DFT results

Crystal & Symmetry & Theory & Remark & Volume [Å³/atom] \\
\hline
ordered BaSi0.25Ge1.75 & R3 & r2SCAN & - & 27.5 \\
PtCoGe & P3m1 & PBEsol & - & 13.4 \\
In2Al2PAs3 & Cmm2 & HSE06 & - & 24.8 \\
Al3B3N3Sb2P & P31m & PBEsol & - & 13.3 \\
Sr2CaNi9 & R3m & r2SCAN & - & 15.0 \\
Sc8Ir2Cu3AuIn2 & Pm & SevenNet-l3i5 (machine-learned potential) & - & 19.1 \\
Rb4ZnP2 & R-3m & PBEsol & - & 37.1 \\
Zr12AlGaO2 & R-3 & r2SCAN & - & 19.7 \\
Na2AgI2Cl & Immm & MACE-MPA-0 (machine-learned potential) & - & 30.0 \\
Hf4PdCu & P4/mmm & PBEsol & - & 18.5 \\
Zr4Cr2Ti5Mn & Amm2 & PBEsol & - & 16.8 \\
CsTl3Cd2Ti2O8 & P-4 & LDA & doubtful: it relaxed to a cell whose proportions differ from the given one's by over 8% & 17.5 \\
CsRbPdH2 & Cmcm & PBEsol & - & 24.3 \\
IrRhZnGa & F-43m & PBEsol & - & 13.3 \\
Ca2Pd3 & P4/mbm & r2SCAN & - & 20.6 \\
Y4HfRh5 & P4/mmm & PBEsol & - & 18.9 \\